| Crystal | Space group | Case | Method | Remark | Result |
|---|---|---|---|---|---|
| HfZrO4 | Pc | Si on Hf's site, net spin 1 μB at charge +1 and 0 μB at charge 0 | HISS | it has rearranged away from the named sites; the host also self-traps holes; such values missed their lab check | vertical valence-band-to-defect transition energy, initial charge +1 3.24 eV |
| sapphire (Al2O3) | - | Pt interstitial defect (Pt_i), spin magnetic moments of 0 and 1 μB in charge states 0 and -1, respectively, metastable in charge state 0 | HSE06 | one charge is never the lowest (negative U); such energies were too low in their lab check | vertical photoionisation energy for electron release from charge state -1 3.14 eV; classical (Franck-Condon) emission energy for radiative hole capture at charge -1 4.97 eV |
| anatase TiO2 | I41/amd | Sn on Ti's site, net spin 1 μB at charge +1 and 0 μB at charge 0 | r2SCAN | one charge would lose its carrier to a band; the host also self-traps holes; such energies were too low in their lab check | vertical valence-band-to-defect transition energy, initial charge +1 0.93 eV |
| monoclinic HfO2 | - | complex of Zr replacing Hf and La replacing Hf (Zr_Hf–La_Hf), total magnetic moment 1 μB for q = 0 and 0 μB for q = -1 | HISS | the host also self-traps holes; such values missed their lab check | vertical valence-band-to-defect transition energy, initial charge 0 2.91 eV |